DFT results

We ran r2SCAN meta-GGA on ZnAl₂GeN₄ (space group I-42m) and found that its average energy of the polar longitudinal-optic modes is 98 meV.